DFT results

crystal  symmetry  case  functional  result
tetragonal Nb3Zn2  #139  on the lattice of Nb3Au2  DFT (r2SCAN)  density of states N(E) averaged over approximately EF ± 0.2 eV 0.727 states/eV per atom; ħω_p (directional average) 4.082 eV; free-carrier plasma energy in the ab plane 4.187 eV; c-axis Drude plasma frequency 3.864 eV; direction-averaged ρλ 12.25 10⁻¹⁶ Ω m²; basal-plane ρλ 11.79 10⁻¹⁶ Ω m²
MgCdPb2Sb4  I-4  -  TPSS  density of states N(E) averaged over approximately EF ± 0.2 eV 0.067 states/eV per atom
tetragonal CaTiPd2  #123  -  PBEsol+SOC  density of states N(E) averaged over approximately EF ± 0.2 eV 0.763 states/eV per atom
orthorhombic ZnLa2  #63  -  DFT (r2SCAN)  density of states N(E) averaged over approximately EF ± 0.2 eV 1.025 states/eV per atom; Hill shear modulus 20.39 GPa; E_VRH 51.80 GPa; Voigt-Reuss-Hill Poisson ratio ν_VRH 0.271; polycrystalline longitudinal elastic wave velocity vl 3.213 km s⁻¹; vt (polycrystal) 1.802 km s⁻¹
Pt4CuAl3  P4/mmm  on the lattice of Ni4CuAl3  DFT-PBEsol  density of states N(E) averaged over approximately EF ± 0.2 eV 0.341 states/eV per atom
cubic Rh2CuGe  #225  -  DFT (LDA)  density of states N(E) averaged over approximately EF ± 0.2 eV 0.376 states/eV per atom; average Fermi velocity 5.316 10⁵ m/s
tetragonal platinum  #139  -  DFT (LDA)  density of states N(E) averaged over approximately EF ± 0.2 eV 1.066 states/eV per atom; average Fermi velocity 6.838 10⁵ m/s
NbO  P-6m2  -  MS2  density of states N(E) averaged over approximately EF ± 0.2 eV 0.494 states/eV per atom; average Fermi velocity 6.321 10⁵ m/s
trigonal Ru2Ga2Ge  #164  -  DFT-PBEsol  density of states N(E) averaged over approximately EF ± 0.2 eV 0.509 states/eV per atom; Hill shear modulus 56.46 GPa; E_VRH 152.7 GPa; elastic stiffness coefficient c11 263.8 GPa; elastic stiffness coefficient c12 136.7 GPa; elastic stiffness coefficient c13 109.9 GPa
MgTiCuPt  I-4m2  on the lattice of MgTiIrPt  hybrid DFT (HSE06)  density of states N(E) averaged over approximately EF ± 0.2 eV 0.470 states/eV per atom; average Fermi velocity 4.379 10⁵ m/s
tetragonal Ta5Mn  #123  -  r2SCAN+rVV10  density of states N(E) averaged over approximately EF ± 0.2 eV 0.816 states/eV per atom
orthorhombic HfTaNb  #74  -  hybrid DFT (HSE06)  density of states N(E) averaged over approximately EF ± 0.2 eV 1.442 states/eV per atom